Ag2AuVS4 (space group I-42m), (100) surface, 13.8 Å film / HSEsol+SOC (remark: doubtful: this k-mesh is coarse for a metal) / valence band maximum below the vacuum level: 6.2 eV